Simulation summary

the aqueous conversion of [Co(SO4)2(H2O)4]⁻ (octahedral, singlet, ligand bound by 2 sulfuryl O) to [Co(SO4)2(H2O)3]⁻ (octahedral, singlet, ligand bound by 3 sulfuryl O), balanced by liquid water; ligand, in any protonation state: sulfate by ωB97M-V/SMD//B3LYP-D4 with no outer waters (remark: not checked against measurements) -> ΔG° at 25 °C 2.4 kJ/mol
the aqueous conversion of [Sn(NH3)(H2O)4]²⁺ (square pyramidal, singlet) to [Sn(NH3)(H2O)5]²⁺ (pentagonal pyramidal, singlet), balanced by liquid water by ωB97M-V/SMD//B3LYP-D4 with 12 explicit outer waters and a learned potential's vibrations (remark: not checked against measurements; unsure by about 10 kJ/mol) -> ΔG° at 25 °C 12.0 kJ/mol